Simulation summary

Within r2SCAN, Hf2Mn (P-3m1) is found to have an atomic volume of 19.4 Å³/atom. AmS2I2 (P-1) was studied in r2SCAN+rVV10, where its atomic volume equals 33.5 Å³/atom. Within r2SCAN+U, MgZnNiMnTi$_{4}$O$_{12}$ (No. 1) is found to have an atomic volume of 10.4 Å³/atom. Within r2SCAN+rVV10, KSrAs (No. 62) is found to have an atomic volume of 33.4 Å³/atom.